First-principles data

We ran r2SCAN on a (011)-oriented surface of GaIn2Pt2PdZr3 in Amm2 (In termination above Pt) and found that its work function is 4.64 eV.